hexagonal boron nitride, B-site Zr; r2SCAN+rVV10 with HSE06 band edges (remark: this method missed its lab check on levels); zero-phonon line (ZPL) for hole capture at q = 0 3.67 eV; lattice relaxation energy for hole capture by the 0 charge state 0.48 eV; mean phonon energy of the q → q + 1 hole-capture transition with q = 0 111 meV; classical barrier ΔEb for non-radiative hole capture in the 0 charge state 5.31 eV; photoluminescence linewidth at room temperature for recombination of a valence-band hole with the defect in charge state 0 0.55 eV
the gas-phase dissociative electron attachment e⁻ + Ge(OH)(dmamp) → Ge(dmamp) + OH⁻, dmamp: 1-dimethylamino-2-methyl-2-propoxo; r2SCAN-D4//ωB97X-D3(BJ) (remark: not checked against measurements); thermochemical threshold Eth(0 K) 2.71 eV
zinc(II) selenide [F-43m, cubic], 90° Shockley partial dislocation, dislocation with b = 1/6⟨112⟩ lying along ⟨110⟩ in the (111) slip plane, lowest-lying core structure located, periodic dipole model, 19 Å between cores; dielectric-dependent r2SCAN hybrid on r2SCAN geometries (remark: not checked against measurements; a split core, whose energy depends on the cell); average line energy of the Se- and Zn-terminated dislocation cores, sum of core, elastic strain and fault terms 0.524 eV/Å
La5Ni2Al3 [Cmcm], r2SCAN structure, axes b < c < a; LAK; Sharvin conductance per unit area through the (111) plane 0.253 ×10¹⁵ S/m²